Computed values

* C₂H₆ on the clean rutile SnO₂(110) surface, coverage 0.78 per nm², intact: RPBE-D3//r²SCAN+rVV10 (remark: depends on the slab's thickness) adsorption energy (negative if bound) -0.35 eV
* RuAl (ruthenium aluminide) (Pm3̄m), interstitial oxygen: RPBE (remark: not checked against measurements; a lower pair with a displaced host atom isn't counted) formation energy above that of the most favorable O site, at the Al-rich extreme where the formation energy of a native defect falls to zero 0.05 eV
* α-cristobalite SiO₂(101) slab with 4.9 single Si–OH groups per square nanometer of surface, reaction O-W(NtBu)2(NMe2)* + H → O-W(NtBu)2* + HNMe2 (ligand's removal by a hydrogen atom; following O-H* + W(NtBu)2(NMe2)2 → O-W(NtBu)2(NMe2)* + HNMe2; the grafted W is bonded to one O of the surface), 1.63 nm² cell: r²SCAN+rVV10 (remark: not checked against measurements; the surface has already gained unpaired spins) energy barrier relative to the adsorbed reactants 0.50 eV
* the aqueous cleavage of the Sn-N bond of Sn(OH)3-NHSn(OH)3 (a cluster model of the oxidised surface of a nitride of Sn) by HF, 3 further explicit waters, etchant at 1 mol/L, a path on which the metal first binds the new group: LC-ωPBE-D3(BJ)/SMD//B3LYP-D4 (remark: this method missed its lab check; includes the metal's uptake of water; the metal may hold too few waters; forms with a further bridge, which can be much lower, were left out) Gibbs energy with respect to the infinitely separated reactants of the intermediate with the bond intact and a new group other than water coordinated to the metal at 25 °C -129.0 kJ mol⁻¹, ΔG‡ of the second TS (Sn–N scission with H transfer, 25 °C) measured from the separated reactants -57.3 kJ mol⁻¹, Gibbs free energy of the product complex relative to the separated reactants at 25 °C -136.2 kJ mol⁻¹
* EtOH adsorbed on AlN(0001), with OH on three in four of the top Al atoms and H2O on the rest, coverage 1.00 per nm², intact: r²SCAN+rVV10 (remark: not checked against measurements; the slab has an unscreened polarization field; the surface is metastable, as it has a lower form) adsorption energy (negative if bound) -0.82 eV
* CH₃CH₂I* → C₂H₅* + I* on Mo(110) precovered with 10.7 O/nm², 1.12 nm² cell: r²SCAN+rVV10//rev-vdW-DF2 (remark: the same calculation in rev-vdW-DF2 missed its lab check on clean surfaces' barriers; the layer has a lower arrangement that the search missed; the barrier may be too high, as the path starts above the reactants' lowest state; the layer rearranges into a higher form than its reference, and a lower one may exist; any barrier to entering the layer is left out) transition-state energy relative to the gas-phase reactant -0.55 eV
* bare Pt(111), surface Pt atom (bonded to 9 Pt, and to Si of the adsorbate; 0.2 Å above the adsorbate-free surface's top heavy atom) beside the adsorbed product of the step SiH2Cl2 → SiH2Cl* + Cl*, coverage 0.94 per nm²: PBEsol ΔSCF on r²SCAN+rVV10 geometries (remark: its lab check passed, but had no case like this; the program warned about the relaxation's electronic state; the product may have lower forms) Pt 4f7/2 core-level binding energy (CLBE, Fermi-level reference, aligned to one measured peak) 71.59 eV, Pt 4f7/2 CLS relative to the substrate component 0.52 eV
* the second transition state in the aqueous oxidation of the Si-Si bond of SiH2(SiH3)-SiH3 (a cluster model of silicon) by HO2⁻, 1 further explicit water, etchant at 1 mol/L, multistep oxidation; at this point: Si-O forms, Si-Si breaks and O-O breaks: ωB97M-V/SMD//B3LYP-D4 Si(central)–Si(leaving) Wiberg index 0.62, IAO atomic charge at the Si centre 0.09 e, IAO charge on the leaving Si 0.72 e, WBI(Si–O, forming) 0.15
* adsorbate-free Cu (110) facet, surface Cu atom (bonded to 7 Cu, and to C of the adsorbate; 0.1 Å above the adsorbate-free surface's top heavy atom; Cu-Cu 2.46 to 2.54 Å, Cu-adsorbate C 2.08 Å) beside the adsorbed product of the step CoCp(CO)2 → Co(C5H5)(CO)* + CO*, coverage 0.93 per nm²: r²SCAN ΔSCF on r²SCAN+rVV10 geometries (remark: its lab check passed, but had no case like this; the product may have lower forms) Cu 2p3/2 core-level binding energy (CLBE, Fermi-level reference, aligned to one measured peak) 932.80 eV, Cu 2p3/2 CLS relative to the substrate component 0.00 eV, Cu 2p3/2 initial-state shift vs. the substrate line -0.14 eV, ΔBE_final(Cu 2p3/2) vs. substrate peak 0.14 eV
* amorphous In-Ga oxide (In:Ga = 1:5), O atom (bonded to 2 In and 1 Ga; 3.28 Å from the defect) at an O vacancy (charge 0; the missing O was bonded to 1 In and 2 Ga; nearest metals Ga at 1.3 Å, Ga at 1.8 Å, In at 2.4 Å, Ga at 3.3 Å and Ga at 3.6 Å): r2SCAN (remark: such values missed their lab check; a learned potential made the glass) NQCC C_Q for ¹⁷O 4.51 MHz, asymmetry parameter η of the electric field gradient tensor 0.60
* rhombohedral lanthanum aluminum oxide (R3̄c), nitrogen dopant on an oxygen site, net spin 0 μB at charge +3 and 1 μB at charge +2, in a metastable form at charge +3: r2SCAN (remark: one charge is never the lowest (negative U); one charge would lose its carrier to a band; from an extrapolated curve; such values missed their lab check) reorganisation energy λ for q = +3, starting at the q = +2 equilibrium geometry 0.73 eV, reorganisation energy λ for q = +2, starting at the q = +3 equilibrium geometry 4.80 eV
* solid Ru(C3H9O3P)4H2 (C3H9O3P has SMILES COP(OC)OC), molecular crystal, space group P-1, 6 formula units per primitive cell: rev-vdW-DF2 calculated density 1.637 g/cm³
* freestanding HfO₂ membrane with (011) faces and 4 cation layers, derived from the polar oIII polymorph (Pca2_1), polar axis c, with 1 × (OH⁻ added on the positive face and H⁺ added on the negative face) per 37 Å² cell: PBEsol on r²SCAN+rVV10 geometries (remark: not checked against measurements; the bare film is only metastable) reaction energy relative to the bare film per pair of charges added to the surfaces, with uptake of H₂O (negative if favorable) -3.259 eV
* monoclinic zirconium oxide, scandium dopant on a zirconium site neighboring an yttrium dopant on a zirconium site, charge -1, spin 1/2, about C1 symmetry, nucleus: Zr with 7 O at 2.06 to 2.29 Å, 4.88 Å from the atom with the most spin: HSE06 (remark: this charge is never the stable one; the isotropic part lacks core polarization) b(⁹¹Zr) (axial hf coupling, A∥ = a + 2b) -0.45 MHz
* TS2 of aqueous NH₂O⁻ etching of the Si-C bond in Si(OSiH₃)₂(OH)-CH₃, a low-k organosilicate glass cluster, 3 further explicit waters, etchant at 1 mol/L, associative path; at this point: Si-C breaks and H transfer: B3LYP-D4/C-PCM internuclear distance of the scissile Si–C bond to the leaving group 2.355 angstrom, magnitude of the imaginary vibrational frequency 1138 cm-1
* GeTe (germanium monotelluride) (R3m), polar rhombohedral structure, in shear on (0001) along [-12-10], other stresses relaxed: r2SCAN (remark: not checked against measurements; the functionals may not fail in the same way; the crystal gives way abruptly) engineering shear strain at peak shear stress 5.7 %
* Cr monomer on Ta(110): RPBE (remark: the same calculation in r2SCAN+rVV10 missed its lab check on metal adatoms) energy change on adsorbing an isolated atom on the surface (negative if bound) -2.896 eV
* surface reaction NH₂_ads → NH_ads + H_ads on single-crystal Rh(100): harmonic transition-state theory on rev-vdW-DF2 (remark: this method missed its lab check on barriers) log10 of the rate constant of the forward reaction in s⁻¹ at 200 °C 3.4, log10 of the rate constant of the forward reaction in s⁻¹ at 300 °C 5.1, log10 of the rate constant of the forward reaction in s⁻¹ at 400 °C 6.4, base-10 logarithm of the per-site reverse rate constant in s⁻¹ at 300 °C and unit coverages 2.1
* aqueous Ge-Si scission with HF as the etching species (Ge(SiH₃)(OH)F-SiH₃ cluster for SiGe), 3 further explicit waters, etchant at 1 mol/L, associative path: LC-ωPBE-D3(BJ)/SMD//B3LYP-D4 (remark: this method missed its lab check) Gibbs free energy of the reactant complex relative to the separated reactants at 25 °C 21.7 kJ mol⁻¹, Gibbs free energy of the first intermediate (adduct) relative to the separated reactants at 25 °C 28.6 kJ mol⁻¹, Gibbs energy at 25 °C of the second transition state, where the germanium–silicon bond breaks, referenced to infinitely separated reactants 171.7 kJ mol⁻¹, free energy of intermediate 2, with the bond cleaved and a new group on the centre, relative to the isolated reactants at 25 °C 161.4 kJ mol⁻¹, Gibbs energy ΔG of transition state 3 (involving 2 hydrogen transfers) at 25 °C referenced to the reactants at infinite separation 165.1 kJ mol⁻¹, Gibbs free energy of the product complex relative to the separated reactants at 25 °C -8.0 kJ mol⁻¹
* Hf(NMe2)4 adsorbed on bare tetragonal SrTiO3(001), SrO-ended, coverage 0.83 per nm², intact: ωB97M-V//r²SCAN+rVV10 (remark: not checked against measurements; the real surface's reconstruction is left out) adsorption energy (negative if bound) -3.21 eV
* H interstitial near the amorphous Al₂O₃/monolayer WSe₂ interface, 0.4 Å into the monolayer WSe2 from interface 2, bonded to 1 O at charge +1, bonded to 1 Al at charge -1, Fermi level at the VBM of monolayer WSe2, against H2 molecules: HSE06+D3(BJ) (remark: one site in one model; not checked against measurements) formation energy, charge state 0 1.93 eV
* surface reaction CH₃N(CH₂)CHCH(O)N(CH₃)CH₃_ads → CH₃N(CH)CHCH(O)N(CH₃)CH₃_ads + H_ads on single-crystal Co(0001): r²SCAN+rVV10//rev-vdW-DF2 (remark: the same calculation in rev-vdW-DF2 missed its lab check) activation energy from the adsorbed reactant 0.47 eV
* In-Ga-Zn oxide (amorphous, 2:3:1 metal atomic ratio), O atom (bonded to 2 Ga and 1 Zn at 1.84 to 2.07 Å), defect-free, quenched sample 7: LAK on r²SCAN geometries (remark: such values missed their lab check; a learned potential made the glass) NQCC C_Q for ¹⁷O 5.60 MHz
* amorphous Ga2O3, O atom (neighbours Ga at 1.84 Å (which has 4 O), Ga at 1.92 Å (5 O), Ga at 1.98 Å (3 O); 3.33 Å from the defect) at an O vacancy holding one H (charge 0; as H on metal; the missing O was bonded to 3 Ga; nearest metals Ga at 1.7 Å, Ga at 2.5 Å, Ga at 2.7 Å, Ga at 3.2 Å and Ga at 3.7 Å): LAK on r²SCAN geometries (remark: not checked against measurements; a learned potential made the glass; this form is never the stable one in HSE06) ¹⁷O a_iso -92.0 MHz, ¹⁷O hyperfine principal value (smallest in magnitude) -81.0 MHz, intermediate-magnitude ¹⁷O A-tensor principal component -82.0 MHz, ¹⁷O hyperfine coupling A_zz (largest-magnitude principal value) -112 MHz